With PBEsol, we obtain for wurtzite Zn0.67Mg0.33O with Li on 8.33% of the cation sites and compensating vacancies on 4.17% of the O sites (stress-free, one quasi-random Zn28Mg16Li4O46 cell, uniform polarization reversal through the layered hexagonal structure) (remark: the same calculation in r2SCAN+rVV10 missed its lab check; real films switch at far lower fields) an intrinsic coercive field from the maximum slope of the switching path, forward of 10.9 MV/cm and an intrinsic coercive field from the maximum slope of the switching path, backward of 9.1 MV/cm.